crystal  symmetry  case  lab value  method  remark  result
CsZnP  P-6m2  -1.6% uniaxial strain along [1-100]  -  r²SCAN0+SOC  -  computed direct gap E_g,dir 2.307 eV; E_strained − E_unstrained 2.158 meV atom⁻¹; σ (uniaxial, tension positive) -1.538 GPa
intermetallic BaCo2Sn2  I4/mmm  -  -  PET-OMat-S (machine-learned potential)  -  stiffness matrix element C44 29.78 GPa; Hill-averaged Poisson ratio 0.306; polycrystalline longitudinal elastic wave velocity v_l 3.478 km s⁻¹; transverse wave speed c_T in a polycrystalline solid 1.839 km s⁻¹; elastic Debye temperature θ_D 214.1 K
purple plague (AuAl2)  Fm-3m  -  -  DFT (LDA)  -  density of states within about 0.2 eV of the Fermi energy 0.300 states/eV per atom; average electron speed at the Fermi level 10.98 10⁵ m/s
antiperovskite Y3TlC  -  -  -  rSCAN  doubtful: it includes the strain energy of another functional's geometry  formation energy per atom -0.7 eV/atom
intermetallic Fe2NiPd  P4/mmm  -  -  EAM (force field)  -  lowest optical phonon frequency at Γ (imaginary shown as negative) 139.8 1/cm
intermetallic Ti4Mn3Fe  P4/mmm  +3% biaxial strain in the (100) plane  -  PET-OMat-S (machine-learned potential)  -  volume 14 Å³/atom
Mg2ScZn  I4/mmm  -  -  r²SCAN+rVV10  doubtful: it includes the strain energy of another functional's geometry  formation energy per atom -0.2 eV/atom
intermetallic Sc5HfMn4  P4/mmm  -  -  DFT-PBEsol  -  stiffness matrix element C13 69.10 GPa; stiffness matrix element C33 97.40 GPa; stiffness matrix element C44 50.99 GPa; maximum local spin moment 2.245 μ_B; Hill-averaged Poisson ratio 0.316; polycrystalline longitudinal elastic wave velocity v_l 4.575 km s⁻¹
intermetallic MnFePtNi5  Amm2  -  -  r²SCAN+rVV10  -  formation energy per atom -0.2 eV/atom
MgCdHg2Se4  P-1  +1.2% biaxial strain in the (010) plane  -  DFT-r2SCAN  -  longest Hg–neighbour distance in the first coordination sphere 2.499 Å; lattice strain Δd/d_0 of the (010) planes -0.896 %
KBaBi  F-43m  -  -  SOGGA  -  modulus of rigidity (Hill average) 8.59 GPa; aggregate Young's modulus Y (VRH) 22.40 GPa; stiffness matrix element C11 33.19 GPa; stiffness matrix element C12 11.87 GPa; stiffness matrix element C44 7.44 GPa
Mo4RuPt2Ni  Amm2  -  -  DFT-r2SCAN  -  computed band gap E_g 0.0 eV
Ti2Nb3Ru5  P4/mmm  +1.5% shear strain between [001] and [110]  -  PET-MAD-S 1.6 (machine-learned potential)  -  E_strained − E_unstrained 0.763 meV atom⁻¹; shear stress σ_s 1.037 GPa
SbB3N4  Amm2  -  -  DFT-PBEsol  -  formation energy per atom -0.3 eV/atom
Ti3S4Te2  P3m1  -  -  rev-vdW-DF2  -  volume 21 Å³/atom
intermetallic Y4PtNi3  I4/mmm  -  -  DFT-HSE06  -  volume 20 Å³/atom
InGa2NSb2  Cm  -  -  PET-OMat-S (machine-learned potential)  -  modulus of rigidity (Hill average) 26.52 GPa; aggregate Young's modulus Y (VRH) 68.50 GPa; Hill-averaged Poisson ratio 0.291; polycrystalline longitudinal elastic wave velocity v_l 3.916 km s⁻¹; transverse wave speed c_T in a polycrystalline solid 2.125 km s⁻¹; elastic Debye temperature θ_D 244.3 K
Fe3Ir3Co8  Cmmm  -3% uniaxial strain along [010]  -  PBEsol+DMFT  -  long-time d-shell moment in the paramagnet (maximum over sites) 1.674 μ_B; largest instantaneous d-electron local moment 2.341 μ_B; effective mass enhancement 2.216
intermetallic Be4FeSn  F-43m  -  -  PBEsol+DMFT  -  long-time d-shell moment in the paramagnet (maximum over sites) 0.000 μ_B; largest instantaneous d-electron local moment 1.604 μ_B
K2CdSnI6 (potassium cadmium tin iodide)  R3  -1% biaxial strain in the (0001) plane  -  r²SCANh  -  computed band gap E_g 2.0 eV
intermetallic MnFe3Co2Pd2  Amm2  at 15 GPa  -  DFT-PBEsol  doubtful  magnetization M 1.0 μB per atom
C26H28N4O2  P21/c  at 1 GPa  -  HSE06+D3(BJ)  -  lowest optical phonon frequency at Γ (imaginary shown as negative) 22.83 1/cm
MgSbAlTe4  I-4  -  -  DFT-r2SCAN  -  directional harmonic mean hole mass ⟨1/m_h*⟩⁻¹ 0.386 m₀
beta2-Na2UF6  -  -  a = 5.95, c = 3.73 Å (β2), density 5.74 g/cm³ (β2, hexagonal, X-ray diffraction)  DFT-PBEsol  -  length of lattice vector a 5.992 Å; c-axis lattice parameter 3.675 Å; crystal density 5.784 g/cm³; nearest-neighbor distance averaged over all atoms 2.273 Å
intermetallic BaAg5  P6/mmm  -  -  LAK  -  density of states within about 0.2 eV of the Fermi energy 0.517 states/eV per atom
Ga13C2 (gallium carbide)  R-3m  -  -  DFT-HSE06  -  computed band gap E_g 0.0 eV
Pb2ZnS2Se  Cmc21  on the lattice of Cd2ZnS2Se  -  DFT-HSE06  -  computed band gap E_g 1.4 eV
Mg3MnO4  Pmmm  +1.6% biaxial strain in the (010) plane  -  DFT (LDA)  -  volume 9 Å³/atom
C8H24Cl2AuN4O8  P-1  -  -  PBEsol+D3(BJ)  -  density of states within about 0.4 eV of the Fermi energy 0.060 states/eV per atom
ordered RbTa0.5Nb0.5O3  Imm2  +1.12% shear strain between [010] and [100]  -  DFT-PBEsol  doubtful  directional harmonic mean hole mass ⟨1/m_h*⟩⁻¹ 1.581 m₀
SrPdAs (strontium palladium arsenide)  P-6m2  -  -  DFT-r2SCAN  doubtful: the average over energy may be far from the value at the Fermi level itself, and can even change the other way  density of states within about 0.2 eV of the Fermi energy 0.470 states/eV per atom
C4H20B4Cl2N2O6  P-1  +2.4% uniaxial strain along [010], other dimensions held  -  HSE06+D3  doubtful  directional harmonic mean hole mass ⟨1/m_h*⟩⁻¹ 5.298 m₀